Calculated properties

| Crystal | Symmetry | System | Functional | (+1/0) charge transition level above the VBM [eV] | Donor ionization energy (+1/0) [eV] |
|---|---|---|---|---|---|
| MgZnSn<sub>2</sub>As<sub>4</sub> | I-4 | Al on the Zn site | r2SCAN+rVV10 with HSE06 band edges | 0.97 | 0.01 |